Calculated properties

* cubic In2O3, Fe dopant on an In site, charge +1, spin 2, on the In site with 6 O at a mean 2.19 Å, about C2 symmetry, nucleus: In with 6 O at 2.16 to 2.32 Å, 3.81 Å from the atom with the most spin, mean of 2 alike: PBEsol on HSE06 geometries CQ(¹¹⁵In) 178 MHz, atomic spin population (Voronoi partitioning) 0.003 electrons